Computed values

With r²SCAN, we obtain for a Ga atom (with a share of the trapped electrons; neighbours O at 1.89, 1.89 and 2.02 Å; nearest metal Zn at 2.38 Å; 1.96 Å from the defect) at an O vacancy (charge 0; the missing O was bonded to 1 In, 1 Ga and 2 Zn; nearest metals Zn at 1.5 Å, Ga at 2.0 Å, Zn at 2.3 Å, In at 2.9 Å and Ga at 3.3 Å) in amorphous InGaZnO4 (remark: such values missed their lab check; a learned potential made the glass; the sign means little, as η is near 1) a ⁷¹Ga C_Q of -27.4 MHz and a quadrupolar asymmetry parameter ηQ of 0.98.